- TiMnS4 (P2/m), sheet, 2 layers: PBEsol+DMFT long-time d-shell moment in the paramagnet (maximum over sites) 2.934 μB, max. d-shell μ_inst 3.202 μB
- Co3Fe2 (P-6m2): PBEsol+DMFT long-time d-shell moment in the paramagnet (maximum over sites) 0.624 μB, max. d-shell μ_inst 1.901 μB
- CoScBN (P4/nmm), neutral Co on the Sc site, 32-site supercell: PBEsol+DMFT long-time d-shell moment in the paramagnet (maximum over sites) 1.912 μB, max. d-shell μ_inst 2.027 μB
- chalcopyrite CuGaSe2 (I-42d), V substituting for Ga, 1 in 8: PBEsol+DMFT long-time d-shell moment in the paramagnet (maximum over sites) 2.196 μB, max. d-shell μ_inst 2.494 μB
- VZr2N2 (C2/m), (110) surface, film thickness 8.2 Å: PBEsol+DMFT long-time d-shell moment in the paramagnet (maximum over sites) 0.287 μB, max. d-shell μ_inst 1.795 μB, quasiparticle mass enhancement factor m*/m_b 1.155
- Ni2AsSe2 (P63/mmc), sheet, 4 layers: PBEsol+DMFT long-time d-shell moment in the paramagnet (maximum over sites) 0.074 μB, max. d-shell μ_inst 1.043 μB, quasiparticle mass enhancement factor m*/m_b 1.175
- Al4TiGeO10 (Amm2), Si substituting for Al (site 2 of 2), 25% Si: PBEsol+DMFT long-time d-shell moment in the paramagnet (maximum over sites) 0.925 μB, max. d-shell μ_inst 1.400 μB
- InSb (Cmcm), Co substituting for In (site 1 of 2), 8.33% Co: PBEsol+DMFT long-time d-shell moment in the paramagnet (maximum over sites) 0.183 μB, max. d-shell μ_inst 1.345 μB
- PdPt6Mo (P4/mmm), Ga dopant on a Pt site (next to 4 Pd and 8 Pt), 1/24 substitution: PBEsol+DMFT long-time d-shell moment in the paramagnet (maximum over sites) 0.269 μB, max. d-shell μ_inst 1.812 μB
- AgNCO (Cmcm), Cr dopant on an Ag site, 12.5% Cr doping: PBEsol+DMFT long-time d-shell moment in the paramagnet (maximum over sites) 4.634 μB, max. d-shell μ_inst 4.675 μB
- Ga2Pd2ScLa, (10-10) thin film, t ≈ 12 Å, outermost Ga atoms replaced with Al: PBEsol+DMFT long-time d-shell moment in the paramagnet (maximum over sites) 0.024 μB, max. d-shell μ_inst 0.778 μB, quasiparticle mass enhancement factor m*/m_b 1.005
- Ni6Ir2Mn (P-1), (001) surface, film thickness 5.4 Å: PBEsol+DMFT (remark: not the ground state) long-time d-shell moment in the paramagnet (maximum over sites) 3.352 μB, max. d-shell μ_inst 3.560 μB
- V2O3 (vanadium(III) oxide) (C2/m): PBEsol+DMFT long-time d-shell moment in the paramagnet (maximum over sites) 1.351 μB, max. d-shell μ_inst 1.952 μB, quasiparticle mass enhancement factor m*/m_b 3.748
- V2MgO4 (I4_1/amd): PBEsol+DMFT (remark: not the ground state) long-time d-shell moment in the paramagnet (maximum over sites) 1.919 μB, max. d-shell μ_inst 2.139 μB
- YRhF6 (R-3), Mn substituting for Rh, 1 in 4: PBEsol+DMFT long-time d-shell moment in the paramagnet (maximum over sites) 3.913 μB, max. d-shell μ_inst 3.958 μB
- CrPO5 (P4/n): PBEsol+DMFT long-time d-shell moment in the paramagnet (maximum over sites) 1.040 μB, max. d-shell μ_inst 1.808 μB
- AlZnPt2Co2Hf2 (P-4m2): PBEsol+DMFT long-time d-shell moment in the paramagnet (maximum over sites) 0.902 μB, max. d-shell μ_inst 1.558 μB
- VCo3 (Pm-3m), (311) surface, 4.2 Å film: PBEsol+DMFT long-time d-shell moment in the paramagnet (maximum over sites) 0.578 μB, max. d-shell μ_inst 1.960 μB, quasiparticle mass enhancement factor m*/m_b 1.768
- Pt4Rh (I4/m): PBEsol+DMFT long-time d-shell moment in the paramagnet (maximum over sites) 0.285 μB, max. d-shell μ_inst 1.310 μB, quasiparticle mass enhancement factor m*/m_b 1.096
- MnMoWV (F-43m), neutral Mo-site vacancy, 32-site supercell: PBEsol+DMFT long-time d-shell moment in the paramagnet (maximum over sites) 0.294 μB, max. d-shell μ_inst 2.061 μB
- AlFe5V4 (P4/mmm), (110) surface, film thickness 4.0 Å: PBEsol+DMFT long-time d-shell moment in the paramagnet (maximum over sites) 0.802 μB, max. d-shell μ_inst 2.011 μB, quasiparticle mass enhancement factor m*/m_b 1.684
- AuNiSb (F-43m), (110) surface, 4.2 Å film: PBEsol+DMFT long-time d-shell moment in the paramagnet (maximum over sites) 0.137 μB, max. d-shell μ_inst 0.974 μB, quasiparticle mass enhancement factor m*/m_b 1.313
- Co4LaB (P6/mmm), Ni dopant on a Co site (6-fold site), 12.5% Ni doping: PBEsol+DMFT long-time d-shell moment in the paramagnet (maximum over sites) 1.157 μB, max. d-shell μ_inst 1.710 μB
- LaCo2 (P6/mmm), (11-20) surface, 3.9 Å film: PBEsol+DMFT long-time d-shell moment in the paramagnet (maximum over sites) 0.914 μB, max. d-shell μ_inst 1.612 μB, quasiparticle mass enhancement factor m*/m_b 2.847